Computed values

formula; space group; case; method; theoretical energy band gap [eV]; observed
Ni2P; I4/mcm; on the lattice of Ni2B; PBEsol+DMFT; 0.00; unstrained Ni2P (P-62m): band gap 0 eV (metallic, no gap)